Calculated properties

| crystal | symmetry | case | theory | result | observed |
|---|---|---|---|---|---|
| Mg2AuCu3 | No. 166 | - | PBE+D3 | density of states within about 0.2 eV of the Fermi level 0.430 states/eV per atom | - |
| RuCo2Si6 | No. 164 | - | PBE | density of states within about 0.2 eV of the Fermi level 0.351 states/eV per atom | - |
| TiSTe | - | two-dimensional crystal, +1.5% in-plane uniaxial strain perpendicular to the shortest lattice vector, other dimensions fixed | rSCAN | density of states within about 0.2 eV of the Fermi level 0.248 states/eV per atom | - |
| NbWS4 | No. 65 | - | PBE | density of states within about 0.2 eV of the Fermi level 0.654 states/eV per atom | - |
| antiperovskite MgCNi3 | - | - | vdW-DF2 | density of states within about 0.2 eV of the Fermi level 0.889 states/eV per atom | - |
| Ti3P2S3 | No. 189 | - | PBEsol | density of states within about 0.2 eV of the Fermi level 0.321 states/eV per atom | - |
| FeB-type HfSi | - | - | optB86b-vdW | density of states within about 0.2 eV of the Fermi level 0.202 states/eV per atom | - |
| CsAgF3 | No. 140 | biaxially strained by -3.6% in the (100) plane | PBE | density of states within about 0.2 eV of the Fermi level 0.202 states/eV per atom; energy relative to the unstrained cell 13.13 meV/atom; mean in-plane stress, positive in tension -3.188 GPa | - |
| ordered Ge0.125Sn0.875 | No. 215 | +1.6% axial strain along [110] at fixed cross-section | SCAN | density of states within about 0.2 eV of the Fermi level 0.085 states/eV per atom; energy relative to the unstrained cell 1.935 meV/atom; uniaxial stress, positive in tension 1.186 GPa | - |
| AgGaSSe | No. 160 | - | LDA | density of states within about 0.2 eV of the Fermi level 0.344 states/eV per atom | - |
| CuGaBTe4 | No. 82 | - | WC | density of states within about 0.2 eV of the Fermi level 0.395 states/eV per atom | - |
| FeBi2Se4 | - | two-dimensional crystal, in-plane strain: +3%, biaxial | MS2 | density of states within about 0.2 eV of the Fermi level 0.440 states/eV per atom; spin polarisation near the Fermi level -73.95 %; largest spin moment on one atom 3.287 μB | - |
| LuIn2Bi2As | P-6m2 | - | SCAN | density of states within about 0.2 eV of the Fermi level 0.061 states/eV per atom | - |
| Fe4Co3Ni | No. 65 | - | PBEsol | density of states within about 0.2 eV of the Fermi level 1.015 states/eV per atom; spin polarisation near the Fermi level -69.29 %; largest spin moment on one atom 2.749 μB | - |
| HfTi3NbN5 | No. 160 | - | PBE | density of states within about 0.2 eV of the Fermi level 0.411 states/eV per atom | - |
| Mn2NiCuSb2 | No. 160 | - | LDA | density of states within about 0.2 eV of the Fermi level 0.475 states/eV per atom; spin polarisation near the Fermi level -15.43 %; largest spin moment on one atom 3.653 μB | - |
| ordered MgHf0.5Zr0.5Si | No. 164 | - | PBE | density of states within about 0.2 eV of the Fermi level 0.654 states/eV per atom | - |
| NiFe | P4/nmm | +2% biaxial strain in the (110) plane | PBE | density of states within about 0.2 eV of the Fermi level 0.928 states/eV per atom; mean Fermi velocity 3.007 10⁵ m/s; spin polarisation near the Fermi level -54.98 %; largest spin moment on one atom 2.637 μB; energy relative to the unstrained cell 3.153 meV/atom; mean in-plane stress, positive in tension 2.127 GPa | unstrained Fe0.5Ni0.5 (alloy, Fm-3m): ordered moment 2.54 μB (single crystal, for Fe, 300 K, disordered, neutron scattering) |
| FeCo3 | No. 47 | - | PBEsol | density of states within about 0.2 eV of the Fermi level 1.002 states/eV per atom; mean Fermi velocity 3.045 10⁵ m/s; spin polarisation near the Fermi level -55.41 %; largest spin moment on one atom 2.439 μB | - |
| In2SSeTe | - | two-dimensional crystal | WC | density of states within about 0.2 eV of the Fermi level 0.238 states/eV per atom | - |
| ZrPtAs2Br2 | No. 6 | - | rVV10 | density of states within about 0.2 eV of the Fermi level 0.255 states/eV per atom | - |
| CsCl-type RuAl | - | - | LDA | density of states within about 0.2 eV of the Fermi level 0.757 states/eV per atom; mean Fermi velocity 5.803 10⁵ m/s | - |
| ordered Sn0.25Ge0.75 | No. 160 | - | rev-vdW-DF2 | density of states within about 0.2 eV of the Fermi level 0.087 states/eV per atom | - |
| TiVO4 | No. 65 | - | PBEsol | density of states within about 0.2 eV of the Fermi level 0.461 states/eV per atom; spin polarisation near the Fermi level 97.23 %; largest spin moment on one atom 0.730 μB | - |